DFT results

When C5Ta3W2 (R-3m, rhombohedral) is calculated with PET-OMat-S (machine-learned potential) (remark: without LO-TO splitting), the ω_max(Γ) is 657 cm^-1.

When NiTa2 (Fm-3m, cubic) ([001] axis strained uniaxially by -0.8%) is calculated with DFT-PBEsol, the volumetric mass density is 13.73 g/cm³, the mean nearest-neighbor separation is 2.547 Å, the shortest Ta–neighbor distance in the first coordination shell is 2.547 Å, the longest Ta bond length in the first coordination shell is 2.547 Å and the mean strain normal to the load axis is 0.295 %.

We ran DFT-PBEsol on Co2RuSi3V3 (Imm2, orthorhombic) (under biaxial strain of +1.2% in the (001) plane) and found that its D(E) averaged from about 0.2 eV below to about 0.2 eV above E_F is 0.542 states/eV per atom, its total energy per atom referenced to zero strain is 3.405 meV atom⁻¹ and its avg. in-plane stress (+ = tension) is 3.342 GPa.

When CN4Nb4Ti (C2/m, monoclinic) is calculated with DFT-PBEsol, the D(E) averaged from about 0.2 eV below to about 0.2 eV above E_F is 0.412 states/eV per atom.

When PbGeNAs (P3m1) is calculated with PET-OMat-S (machine-learned potential), the lowest ω_opt(Γ) (< 0 if imaginary) is 22.42 cm^-1.

When ordered PbS0.25Se0.25Te0.5 (C2/m, monoclinic) is calculated with DFT-PBE, the average volume per atom is 31.8 A^3/atom.

When AlAsIn2P2 (P3m1, trigonal) (under biaxial strain of -3% in the (0001) plane) is calculated with GFN1-xTB (tight binding), the average volume per atom is 23.7 A^3/atom.

We ran DFT-PBE on CN4Nb3V2 (R-3m, rhombohedral) and found that its D(E) averaged from about 0.2 eV below to about 0.2 eV above E_F is 0.552 states/eV per atom.